Computed values

* rhombohedral cesium calcium zinc fluoride Cs4CaZn3F12 (space group R-3m, #166): DFT (r2SCAN) formation energy per atom -3.04 eV per atom
* In2AlVO6 (space group R3): r²SCAN+U formation energy per atom -2.39 eV per atom
* rhombohedral calcium iron oxide CaFeO3 (space group R-3c, #167): r²SCAN+U formation energy per atom -2.22 eV per atom
* triclinic Ba2Se3O8 (space group P-1, #2): DFT (r2SCAN) formation energy per atom -1.74 eV per atom
* tetragonal intermetallic Cu2AuAl (space group P4/mmm, #123): DFT (r2SCAN) formation energy per atom -0.22 eV per atom
* TlAgSnF6 (space group P312): DFT (r2SCAN) formation energy per atom -2.25 eV per atom
* rhombohedral cesium actinium sulfide CsAcS2 (space group R-3m, #166): r²SCAN+rVV10 formation energy per atom -2.19 eV per atom
* tetragonal Ca2OTe (space group P4/nmm, #129): DFT (r2SCAN) formation energy per atom -2.54 eV per atom
* tetragonal ScCu2LuO2Se2 (space group P4mm, #99): DFT (r2SCAN) formation energy per atom -2.06 eV per atom
* triclinic Li4Ge5O12 (space group P-1, #2): DFT (r2SCAN) formation energy per atom -2.00 eV per atom
* orthorhombic calcium silver scandium selenide CaAgScSe3 (space group Cmcm, #63): DFT (r2SCAN) formation energy per atom -1.53 eV per atom
* TlAg6F12 (space group R-3): DFT (r2SCAN) formation energy per atom -1.42 eV per atom
* KPuIrO6 (space group Imma): r²SCAN+U formation energy per atom -1.83 eV per atom
* tetragonal La4Si2Sb (space group I-42d, #122): DFT (r2SCAN) formation energy per atom -0.95 eV per atom
* Ba3Zn2 (space group P4/mbm): DFT (r2SCAN) formation energy per atom -0.12 eV per atom
* rhombohedral scandium magnesium oxide Sc2MgO (space group R3m, #160): DFT (r2SCAN) formation energy per atom -1.54 eV per atom